According to r²SCAN, AlCd2 [I4/mmm, No. 139] has a DOS within ~0.2 eV of E_F of 0.273 states/eV per atom and an avg. Fermi velocity v_F of 13.42 10⁵ m/s.